At the MACE-MPA-0 (machine-learned potential) level, La2AlFeO6 in #225 ((1,1) superlattice) shows a K0 of 163 GPa.

At the MACE-MPA-0 (machine-learned potential) level, Ca4CdSnPb in R-3m (2 + 2 superlattice) shows a K0 of 31 GPa.

According to r2SCAN+D3(BJ), TaPtSe4 in #164 ((1,1) superlattice) has a K0 of 42 GPa.

According to WC, AgInSe2 in R-3m has a K0 of 74 GPa. Experimentally, AgInSe2 (chalcopyrite, I-42d) has a bulk modulus of 42 GPa.

According to PET-OMat-S (machine-learned potential), UCuP2 in #129 has a K0 of 113 GPa.

At the DFT (PBEsol) level, Mg4Ru2CuAg in #123 ((1,1) superlattice) shows a K0 of 106 GPa.

At the MACE-MPA-0 (machine-learned potential) level, Cr6CoRh in Pm-3 (1 + 1 superlattice) shows a K0 of 168 GPa.

According to SevenNet-l3i5 (machine-learned potential), CaPbCu4O6 in #11 ((2,2) superlattice) has a K0 of 58 GPa.

According to DFT (PBEsol), Ca6Mg2CN in P4/mmm (1 + 1 superlattice) has a K0 of 42 GPa.

At the DFT-LDA level, ordered HgSe0.5S0.5 in #115 ((1,1) superlattice) shows a K0 of 62 GPa.

According to MACE-MPA-0 (machine-learned potential), Rh2BiSbS2 in P21 (2 + 2 superlattice) has a K0 of 116 GPa.

According to SevenNet-l3i5 (machine-learned potential), FeCoPd3 in #160 has a K0 of 163 GPa.